DFT results

compound, symmetry, system, method, remark, H2 dissociation TS energy (r2SCAN) [eV]
Mg3Ni2Ga, "Fd-3m, cubic", (110) surface plane, DFT (r2SCAN), "on the Mg2Ni2Ga side of (110), next to Ni, at a higher saddle than the lowest, with the bond at 1.10 Å", -0.29
Zr3AsTe3, "P2_1/m, monoclinic", (001) surface plane, DFT (r2SCAN), "on (001), next to Zr, at a higher saddle than the lowest, with the bond at 1.31 Å", 1.38
BaAgTl3, I4mm, (112) surface, DFT (r2SCAN), "on the Tl side of (112), next to Ba and Tl, at a higher saddle than the lowest, with the bond at 0.82 Å", 0.80
BaPb3O4, "P-3m1, trigonal", (0001) surface plane, DFT (r2SCAN), "on (0001), nearest to Ba and O, at a higher saddle than the lowest, with the bond at 1.07 Å", 0.93